Within r²SCAN+SOC, AgBa2NaBr6 [R3] is found to have a formation energy per atom of -2.02 eV per atom.
InBaGeH [P3m1] was studied in HSE06 hybrid DFT, where its lowest Γ-point phonon frequency excluding acoustic modes (imaginary reported as negative) equals 88.28 cm⁻¹.
IrAgK2H6 [P-3m1] was studied in DFT (PBEsol), where its elastic stiffness coefficient c33 equals 148.1 GPa, its elastic stiffness coefficient c44 equals 2.94 GPa and its Poisson's ratio (Hill) equals 0.293.
HgMg2SeTe2 [Cm] (lattice parameters set to Cd2HgSeTe2 values) was studied in DFT (PBEsol), where its theoretical energy band gap equals 0.94 eV.
BeCd4S4Se [R3m] was studied in r²SCAN+SOC, where its theoretical energy band gap equals 1.27 eV.
Within DFT (PBEsol), ZnNb [P21/m] is found to have a N(E) within ~0.2 eV of EF of 0.648 states/eV per atom, a polycrystalline shear modulus in the Voigt-Reuss-Hill approximation of 55.42 GPa, an E_Hill of 148.5 GPa, a polarization-averaged intraband plasma energy of 4.109 eV, an orientation-averaged ρλ product of 13.04 10⁻¹⁶ Ω m² and a Poisson's ratio (Hill) of 0.340.
Within DFT (PBEsol), Al4InPAs4 [R3m] is found to have a hole effective mass mh* harmonically averaged over directions of 0.239 mₑ, a polycrystalline shear modulus in the Voigt-Reuss-Hill approximation of 37.10 GPa, an E_Hill of 94.77 GPa, an elastic stiffness coefficient c11 of 127.2 GPa and an elastic stiffness coefficient c12 of 45.92 GPa.
Pb2Cd4Se5Te [P3m1] (at 0.5 gigapascals) was studied in HSE06 hybrid DFT, where its theoretical energy band gap equals 0.97 eV.